Calculated properties

HSE06 predicts that Br5In3Tl2 (space group C2/m, monoclinic) has a calculated E_gap of 1.9 eV.